DFT results

r²SCAN+rVV10 gives a free-standing (101) film of 6 cation layers cut from tetragonal (P42/nmc) HfO2 (indexed on a 3.6 × 3.6 × 5.2 Å cell, bare, doped with 2 Sc for Hf and 1 O vacancy per 45 Å² cell, dopants in the outermost cation layer) (remark: this method missed its lab check; includes the doped film's leaving its phase; includes the doped film's leaving its phase with the dopants in the middle) a segregation energy from the film's middle (negative if favorable) of -0.410 eV per Sc.